Computed values

When HfGaSbO6 (space group P21/c) is calculated with r2SCAN+rVV10, the magnetization M is 0.00 μB per atom.
We ran r2SCAN on IrYB (space group P21/c) and found that its magnetization M is 0.00 μB per atom.
When VYI5 (space group Cmcm) is calculated with r2SCAN+U+rVV10, the magnetization M is 0.00 μB per atom.
When TaFe2Ca2N5 (space group P21) is calculated with r2SCAN, the magnetization M is 0.00 μB per atom.